PET-OMat-S (machine-learned potential) predicts that Eu1 Hf1 K1 Nb1 O6 [F-43m] has a mean atomic volume of 14 Å3/atom. MACE-MPA-0 (machine-learned potential) predicts that Cu2 Ga1 In1 O4 [P2/m] has a mean atomic volume of 13 Å3/atom. DFT-PBEsol predicts that Li2Co3Ni3C2 [P-4m2] has a mean atomic volume of 10 Å3/atom. EAM (force field) predicts that Al3 Ni3 Ti1 W1 [R3m] (remark: without LO-TO splitting) has a maximum zone-center phonon frequency (no LO-TO splitting) of 273 1/cm. PBE+D3(BJ) gives Cs2HgGeCl6 [Amm2] (+1.5% uniaxial strain along [001]) an electronic DOS in a window of about ±0.2 eV centered on the Fermi energy of 0.035 states/eV per atom. LDA (VWN) gives Ag2In2Sn [Cm] an electronic DOS in a window of about ±0.2 eV centered on the Fermi energy of 0.367 states/eV per atom. DFT-PBE gives C6 Cr2 Ta3 Ti1 [P3] a computed electronic band gap of 0.0 eV. EAM (force field) gives Co1 Fe2 Ni4 Pt1 [Pmmm] (remark: without LO-TO splitting) a maximum zone-center phonon frequency (no LO-TO splitting) of 302 1/cm.